DFT results

- P63mc MgTe(11-20) on P21/m ZrS3(001): r2SCAN+rVV10 with HSE06 band edges valence band offset (film relative to the substrate) 0.66 eV, conduction band offset (film relative to the substrate) 1.81 eV
- tetragonal CdSiAs2(101) on top of tetragonal ZnSnP2(101), coincidence cell 2: r2SCAN+rVV10 with HSE06 band edges (remark: not checked against measurements) valence band offset (film relative to the substrate) 0.20 eV, conduction band offset (film relative to the substrate) -0.07 eV
- cubic RuSe2(100) on top of tetragonal RbN3(112): r2SCAN+rVV10 with HSE06 band edges valence band offset (film relative to the substrate) 1.57 eV, conduction band offset (film relative to the substrate) -2.76 eV
- tetragonal Ga2AsP(100) [zincblende (110)] on top of tetragonal AlGaAs2(100) [zincblende (110)]: r2SCAN+rVV10 with dielectric-dependent hybrid r2SCAN band edges (remark: not checked against measurements) valence band offset (film relative to the substrate) 0.09 eV, conduction band offset (film relative to the substrate) 0.08 eV
- orthorhombic Tl2BeF4(001) on top of trigonal Si3N4(10-10): r2SCAN+rVV10 with HSE06 band edges valence band offset (film relative to the substrate) -0.43 eV, conduction band offset (film relative to the substrate) -1.51 eV
- matlockite-type CaHBr(001) on top of orthorhombic GeS(001): r2SCAN+rVV10 with HSE06 band edges valence band offset (film relative to the substrate) -2.31 eV, conduction band offset (film relative to the substrate) 1.15 eV
- Fm-3m MgSe(100) on P-4m2 Ga2AsP(001) [zincblende (100)]: r2SCAN+rVV10 with HSE06 band edges valence band offset (film relative to the substrate) -1.16 eV, conduction band offset (film relative to the substrate) -0.38 eV
- F-43m ZnTe(100) on F-43m InP(100), fit 2: r2SCAN+rVV10 valence band offset (film relative to the substrate) 0.65 eV
- cubic RuS2(100) on top of rhombohedral NaLuS2(10-14): r2SCAN+rVV10 with HSE06 band edges valence band offset (film relative to the substrate) 0.62 eV, conduction band offset (film relative to the substrate) -0.88 eV
- orthorhombic CaSnO3(100) on top of antifluorite Na2O(110): r2SCAN+rVV10 with HSE06 band edges valence band offset (film relative to the substrate) -0.93 eV, conduction band offset (film relative to the substrate) -0.32 eV
- Fm-3m PbSe(100) on Pa-3 RuTe2(100): r2SCAN+rVV10 with HSE06 band edges valence band offset (film relative to the substrate) 0.09 eV
- orthorhombic Ca3SiO(100) on top of cubic RuSi(110): r2SCAN+rVV10 with HSE06 band edges valence band offset (film relative to the substrate) 0.51 eV, conduction band offset (film relative to the substrate) 0.37 eV